With harmonic transition-state theory on RPBE//rev-vdW-DF2, we obtain for the reaction TaBr5* + H* → TaBr4* + HBr* on Al-terminated Al3Ta(110) precovered with 17.2 H per nm² (1.4 nm² cell) (remark: the surface itself rearranges; the layer rearranges into a higher form than its reference, and a lower one may exist; it may split as it lands; the barrier may be too high, as the path starts above the reactants' lowest state; close to its periodic image, so may depend on the cell's size; the search may have missed a lower arrangement of the layer; may include a further rebuilding of the surface; the path's real top is probably higher; only an estimate, as no saddle converged; may be too fast, as any rise to the separated fragments isn't counted) a 200 °C forward rate constant per site at unit coverages, log10(k/s⁻¹) of -25.0, a 300 °C forward rate constant per site at unit coverages, log10(k/s⁻¹) of -18.3 and a 400 °C forward rate constant per site at unit coverages, log10(k/s⁻¹) of -13.6.

Calculations on ZnO (space group P63mc) with 2.08% Ge occupancy of the Zn sites (8.8×10²⁰ Ge atoms per cm³) (periodic doping, neutral charge state, lattice vectors held at pristine r2SCAN values, 3m symmetry at the dopant, SOC off) with LAK on r2SCAN geometries (remark: the same calculation in HSE06 missed its lab check) yield a calculated Eg(charged) − Eg(neutral) for the undoped host with as many extra electrons in jellium of -0.015 eV, a blue shift of the absorption edge of the undoped host at the same electron concentration in jellium of 1.605 eV, an electron effective mass from the plasma frequency (undoped host in jellium, same n) of 0.519 m_e and a Drude plasma frequency of the pristine host with the same electron concentration and a uniform compensating background of 2.16 eV.

With DFT-PBEsol, we obtain for perovskite-type CaTiO₃ in which sodium replaces 1 of the calcium atoms and tantalum replaces 1 of the titanium atoms in 8 formula units (one SQS supercell relaxed to zero stress, P1 symmetry, apc ≤ bpc ≤ cpc, monodomain, fixed-strain response at T = 0 K) (remark: the same calculation in r2SCAN+rVV10 missed its lab check; the perovskite cell's tilts and polarity may come from its cation order; a very soft mode makes the permittivity uncertain along one axis; the cell is polar, so this may be a frozen ferroelectric's response; r2SCAN+rVV10 overestimates undoped CaTiO3's permittivity) an average static permittivity ⟨εs⟩ of 239, a zero-frequency relative permittivity along a of 180, a static dielectric constant along b of 458 and a static dielectric tensor component εcc of 78.0.

With harmonic transition-state theory on optB88-vdW//rev-vdW-DF2, we obtain for the reaction TaH(NH3)Cp2* → TaHCp2* + NH3* on N-terminated ε-TaN(10-11) (remark: the same calculation in rev-vdW-DF2 missed its lab check on barriers; an adsorbate's ring lies on the surface, and has nearly left its metal; the barrier may be far too high, as the path may not begin at the reactant's lowest pose) a log10 of the rate constant of the forward reaction in s⁻¹ at 200 °C of 6.6, a log10 of the rate constant of the forward reaction in s⁻¹ at 300 °C of 7.8, a log10 of the rate constant of the forward reaction in s⁻¹ at 400 °C of 8.7 and a log10 of the reverse rate constant in s⁻¹ at 300 °C, per site at unit coverages of -6.8.

Calculations on the etch step *OH + *OH → *O + H2O(g) (H2O forming from OH and a neighbouring OH; once the site has reacted with 2 HF) on bare (001) face of tetragonal-phase SrTiO₃, terminated by a TiO₂ plane (periodic surface cell, 1.21 nm² in area) with HSE06-D3(BJ)//r2SCAN+rVV10 (remark: not checked against measurements; a higher saddle may lie on the way; the initial surface may have a lower form) yield an overall activation energy with desorption included, taken as the largest climb from any state to a later one of 1.38 eV.

With RPBE, we obtain for Ta at the Ru(0001)/N-terminated wurtzite AlN(0001̄) coincidence interface (area per solute 0.76 nm², supercell with 4:3 surface cells, rotation angle 30°, in-plane strains in AlN of 0.5% and 0.5%) (remark: the same calculation in r2SCAN missed its lab check; an idealized interface, with no sites tried inside the AlN) a free-surface minus interface segregation energy per solute atom (Rice-Wang, negative = embrittling), with the solute on the Ru fracture surface of 0.95 eV.

With r2SCAN-D4//ωB97X-D3(BJ), we obtain for the homogeneous gas-phase protolytic reaction between AlCl₂F and HCl producing AlCl₃ and HF a 298 K reaction enthalpy of 26.7 kJ mol⁻¹.

Calculations on gaseous AsF (name: arsenic monofluoride) with binary-encounter-Bethe (BEB) theory on G0W0 levels//ωB97X-D3(BJ) (remark: this method missed its lab check) yield a total electron-impact ionization cross section at the peak of 4.85 Å².